First-principles data

compound; case; functional; remark; surface segregation energy from a substitutional site in bulk Cu, solute at its most stable site on either fracture surface (negative if bound) [eV]
Fe-doped Σ3 (112)[1-10] symmetric tilt grain boundary of fcc Cu; Γ = 1/0.63 atoms/nm²; r²SCAN; not checked against measurements; -0.04